Calculated properties

With r²SCAN, we obtain for the (010) surface of CaSn (Cmcm) (remark: on (010), nearest to Ca and Sn) a barrier to splitting gaseous NH3 in r2SCAN of 0.55 eV, a barrier to splitting adsorbed NH3 in r2SCAN of 1.33 eV and a transition-state energy for splitting NH3 in r2SCAN of 0.55 eV.
Calculations on the (110) face of Heusler Co2MnSn with r²SCAN (remark: on (110), N next to Co and Mn, H to Co) yield a barrier to splitting gaseous NH3 in r2SCAN of 0.17 eV, a barrier to splitting adsorbed NH3 in r2SCAN of 0.88 eV and a transition-state energy for splitting NH3 in r2SCAN of 0.17 eV.
Calculations on the (10-110) face of rhombohedral Y2Zr3CN4 (No. 160) with r²SCAN (remark: on the second side of (1 0 −1 10), with the saddle 0.23 eV below the gas) yield a barrier to splitting gaseous NH3 in r2SCAN of 0.00 eV.
Calculations on the (110) surface of Ce3Ni3Sb4 (I-43d) with r²SCAN (remark: on (110), with the saddle 0.12 eV below the gas) yield a barrier to splitting gaseous NH3 in r2SCAN of 0.00 eV.
Calculations on the (010) face of orthorhombic TiCu6Ga6 (No. 71) with r²SCAN (remark: on the TiGa4 side of (010), nearest to Ga and Ti) yield a barrier to splitting gaseous NH3 in r2SCAN of 0.09 eV, a barrier to splitting adsorbed NH3 in r2SCAN of 1.17 eV, a transition-state energy for splitting NH3 in r2SCAN of 0.09 eV and an energy of NH3's fragments side by side in r2SCAN of -0.56 eV.
Calculations on the (10-1) face of monoclinic MgTi3Ta2C6 (No. 12) with r²SCAN (remark: on (10−1), N next to Ta, H to C and Ta) yield a barrier to splitting gaseous NH3 in r2SCAN of 0.08 eV, a barrier to splitting adsorbed NH3 in r2SCAN of 0.94 eV and a transition-state energy for splitting NH3 in r2SCAN of 0.08 eV.
With r²SCAN, we obtain for the (101) face of orthorhombic SrCuIn (No. 62) (remark: on (101), N next to Sr, H to Cu and Sr) a barrier to splitting gaseous NH3 in r2SCAN of 0.17 eV, a barrier to splitting adsorbed NH3 in r2SCAN of 0.88 eV, a transition-state energy for splitting NH3 in r2SCAN of 0.17 eV and an energy of NH3's fragments side by side in r2SCAN of -1.27 eV.
With r²SCAN, we obtain for the (100) face of monoclinic Nd4SmTbTa2N8 (No. 12) (remark: on (100), with the saddle 0.04 eV below the gas) a barrier to splitting gaseous NH3 in r2SCAN of 0.00 eV.